crystal; symmetry; theory; theoretical bandgap [eV]
SrCaVO4; I4mm, #107; HSE06 hybrid DFT; 0.00